When a (100)-oriented surface of LaRu₂SiAs (I4mm) (t_film = 10.5 Å) is calculated with PBEsol+DMFT, the largest lasting moment of a d shell in the paramagnet is 0.105 μB, the largest instantaneous moment of a d shell is 1.457 μB and the mass enhancement of the quasiparticles is 1.100.
When L10 NiPt (P4/mmm) is calculated with PBEsol+DMFT, the largest lasting moment of a d shell in the paramagnet is 0.301 μB and the largest instantaneous moment of a d shell is 1.061 μB.
We ran PBEsol+DMFT on Br at the Te position in Cu₃NiTe₄ (P4̄3m) (1 out of 16) and found that its largest lasting moment of a d shell in the paramagnet is 0.155 μB and its largest instantaneous moment of a d shell is 1.019 μB.
We ran PBEsol+DMFT on InMnTiS3 (Cmcm) (remark: not the ground state) and found that its largest lasting moment of a d shell in the paramagnet is 3.055 μB and its largest instantaneous moment of a d shell is 3.342 μB.
When MnCo₅Ga₄ (P4/mmm) is calculated with PBEsol+DMFT, the largest lasting moment of a d shell in the paramagnet is 3.280 μB and the largest instantaneous moment of a d shell is 3.495 μB.
When Co₂PtNi₈ (C2/m) is calculated with PBEsol+DMFT, the largest lasting moment of a d shell in the paramagnet is 1.286 μB, the largest instantaneous moment of a d shell is 1.767 μB and the mass enhancement of the quasiparticles is 2.598.
When an atomically thin sheet of Ni₅AsTe₂ (I4/mmm) (1L) is calculated with PBEsol+DMFT, the largest lasting moment of a d shell in the paramagnet is 0.101 μB, the largest instantaneous moment of a d shell is 0.992 μB and the mass enhancement of the quasiparticles is 1.383.
When RuRh₃ (P6₃/mmc) is calculated with PBEsol+DMFT, the largest lasting moment of a d shell in the paramagnet is 0.224 μB, the largest instantaneous moment of a d shell is 1.637 μB and the mass enhancement of the quasiparticles is 1.233.
When a sheet of IrNiSe4 (C2/m) (3 layers) is calculated with PBEsol+DMFT, the largest lasting moment of a d shell in the paramagnet is 0.044 μB, the largest instantaneous moment of a d shell is 1.082 μB and the mass enhancement of the quasiparticles is 1.018.
When a neutral Hf vacancy (site 3 of 3) in Hf5Co4Pd (P4/mmm) (40-atom cell) is calculated with PBEsol+DMFT, the largest lasting moment of a d shell in the paramagnet is 0.513 μB and the largest instantaneous moment of a d shell is 1.511 μB.
When the (100) surface of Ba2Mn3As2O2 (I4/mmm) (7.8 Å film) is calculated with PBEsol+DMFT (remark: not the ground state), the largest lasting moment of a d shell in the paramagnet is 4.695 μB and the largest instantaneous moment of a d shell is 4.726 μB.
When Rh at the Ti position in C54 TiSi₂ (Fddd) (dopant: Rh, 6.25%) is calculated with PBEsol+DMFT, the largest lasting moment of a d shell in the paramagnet is 0.088 μB and the largest instantaneous moment of a d shell is 1.640 μB.